With DFT (PBE), we obtain for the (110) surface of GeNiSi (F-43m) (9.9 Å film) a surface energy of 0.92 J/m².